First-principles data

Q: What does RPBE//r2SCAN+rVV10 give for the etch step (*O)2(*S)SiF + HF(g) → (*O)2SiF2 + *SH (HF breaking the Si-S back bond; S in place of one of the site's O neighbours) on α-cristobalite SiO₂(101) surface with 4.9 single silanols/nm² (1.63 nm² supercell) (remark: r2SCAN+rVV10 missed its lab check on barriers; a higher saddle may lie on the way)?
A: The forward barrier from the adsorbed state is 1.76 eV, the energy of the transition state with respect to the infinitely separated reactants is 1.33 eV and the energy barrier for the reverse reaction is 0.72 eV.

Task: estimate the HSE06-D3(BJ)//r2SCAN+rVV10 result for the reaction Si3H8(g) + H* → SiH3* + Si2H6(g) (exchange with a surface group; the molecule's Si atom gives one of its own H atoms to the leaving group, and takes the surface's) at a surface Si atom on H-covered Si(001)-2×1, strained by −1.5% in its plane (2.29 nm² cell) (remark: not checked against measurements; a higher saddle may lie on the way).
Answer: Ea (relative to the adsorbed state) 1.99 eV, ETS − E(separated reactants) 1.35 eV, reverse barrier from the adsorbed products 2.12 eV and energetic span of the reaction path, desorption included (largest rise from any state to a later one) 1.99 eV